Calculated properties

monoclinic Ag3 Br2 Cl2 I1 in C2/m by r2SCAN+D4 => principal EFG component V_zz at I 191.04 10²¹ V/m², η_Q(I) 0.02, highest ¹²⁷I NQR frequency 953.3 MHz
monoclinic As1 H2 I1 O4 in P2/c by r2SCAN+D4 => principal EFG component V_zz at I 216.69 10²¹ V/m², η_Q(I) 0.01, highest ¹²⁷I NQR frequency 1081.4 MHz
rhombohedral Ag1 F2 I1 in R3̄m by r2SCAN+D4 => principal EFG component V_zz at I 218.85 10²¹ V/m², η_Q(I) 0.00, highest ¹²⁷I NQR frequency 1092.2 MHz
monoclinic ordered GaI₀.₅Cl₃.₅ in C2 by r2SCAN+D4 => principal EFG component V_zz at I 206.82 10²¹ V/m², η_Q(I) 0.01, highest ¹²⁷I NQR frequency 1032.2 MHz
tetragonal Cs1 F3 I2 in I4/mmm by r2SCAN+rVV10 => principal EFG component V_zz at I 209.70 10²¹ V/m², η_Q(I) 0.00, highest ¹²⁷I NQR frequency 1046.6 MHz
monoclinic Cl6 I1 Ta1 in C2 by DFT-r2SCAN => principal EFG component V_zz at I 192.69 10²¹ V/m², η_Q(I) 0.00, highest ¹²⁷I NQR frequency 961.7 MHz
rhombohedral C1 I1 N1 in R3m by r2SCAN+rVV10 => principal EFG component V_zz at I 150.66 10²¹ V/m², η_Q(I) 0.00, highest ¹²⁷I NQR frequency 751.9 MHz
monoclinic F4 I1 Nb1 O2 in C2 by r2SCAN+D4 => principal EFG component V_zz at I -201.06 10²¹ V/m², η_Q(I) 0.18, highest ¹²⁷I NQR frequency 997.3 MHz
Cs2SnI6 in Fm-3m by DFT-r2SCAN => principal EFG component V_zz at I 57.35 10²¹ V/m², η_Q(I) 0.00, highest ¹²⁷I NQR frequency 286.2 MHz
trigonal I6 Mg1 Pt1 in P3̄1m by DFT-r2SCAN => principal EFG component V_zz at I 79.24 10²¹ V/m², η_Q(I) 0.38, ¹²⁷I NQCC 1318.3 MHz
trigonal I6 Pb1 Pt1 in P312 by DFT-r2SCAN => principal EFG component V_zz at I 78.13 10²¹ V/m², η_Q(I) 0.50, ¹²⁷I NQCC 1299.7 MHz
tetragonal Br1 I2 Te1 in P4̄2₁m by r2SCAN+D4 => principal EFG component V_zz at I 87.24 10²¹ V/m², η_Q(I) 0.12, highest ¹²⁷I NQR frequency 434.2 MHz
cubic H1 I1 in P2₁3 by r2SCAN+rVV10 => principal EFG component V_zz at I 96.40 10²¹ V/m², η_Q(I) 0.00, highest ¹²⁷I NQR frequency 481.1 MHz
SnI2Cl6 in C2/m by DFT-r2SCAN => principal EFG component V_zz at I 198.78 10²¹ V/m², η_Q(I) 0.00, highest ¹²⁷I NQR frequency 992.0 MHz
monoclinic B1 F2 I1 O2 in Cc by r2SCAN+D4 => principal EFG component V_zz at I -191.02 10²¹ V/m², η_Q(I) 0.24, highest ¹²⁷I NQR frequency 942.4 MHz
orthorhombic Cl1 F2 I1 in Pnma by r2SCAN+D4 => principal EFG component V_zz at I -201.96 10²¹ V/m², η_Q(I) 0.24, highest ¹²⁷I NQR frequency 996.6 MHz